First-principles data

tetragonal B$_2$La$_3$N$_3$Ni$_2$ (space group I4/mmm, #139), at the r2SCAN equilibrium geometry
functional: LAK + Boltzmann transport with a constant mean free path
remark: the same calculation in r2SCAN missed its lab check; so anisotropic that a polycrystal's value can lie far from the mean
n$_H$(295 K) from the magnitude of the mean Hall coefficient: 1.88 ×10²² cm⁻³
Hall-effect mobility at 295 K per nm of carrier mean free path: 2.21 cm2/V·s